DFT results

formula & space group & system & functional & result \\
\hline
NbCaO$_{3}$ & Pnma & (001) slab & r²SCAN & surface energy σ 1.4 J/m2 \\
xenotime-type ScAsO$_{4}$ & - & - & HSE & N$_{v}$*K* (electrons, HSE06) 1; smallest principal electron effective mass (HSE06) 0.53 m_0; maximum eigenvalue of the electron effective mass tensor at the HSE06 level 0.59 m_0; HSE06 minimum direct CB1–CB2 splitting near the CBM 1.06 eV; assured Fermi surface complexity factor for electrons from HSE06 1; assured electron DOS mass m$_{de}$ calculated with the HSE06 hybrid functional 0.55 m_0 \\
CdCu$_{2}$O$_{4}$ & I4$_{1}$/a & - & HSE & theoretical band gap 1.8 eV \\
GaBiTe$_{2}$ & R3m & - & r²SCAN & G 9 GPa; Young's modulus E 23 GPa \\
NiZrAs & Pnma & (013) slab, non-spin-polarized & r²SCAN & electron work function 3.8 eV \\
CoFe$_{2}$B$_{2}$ & Cmmm & (111) slab & r²SCAN & electron work function 5.0 eV \\
AlFe$_{14}$Ge & Cmmm & double counting: fixed, kelvin: 600 & r2SCAN+DMFT at 600 K with a fixed double counting & DMFT magnetic-ion character of the band-edge states (lesser of the two edge values, 0 if there is no gap or a broad band defines it) 0.00 % \\
Rh$_{3}$Ti$_{2}$Ca & P4/mmm & (001) slab, alternative termination & r²SCAN & surface energy σ 1.6 J/m2 \\